Calculated properties

At the HSE06 + SOC level, AgTaS$_{3}$ [Cmcm] shows a thermopower S (undoped, c direction, 300 K) of 279 uV/K, a thermopower S (undoped, c direction, 600 K) of 182 uV/K and a thermopower S (undoped, c direction, 900 K) of 152 uV/K.
At the DFT-r2SCAN level, Ba$_{2}$AlRuO$_{6}$ [Fm-3m] (remark: without LO-TO splitting) shows a highest Γ-point phonon frequency of 723 cm^-1.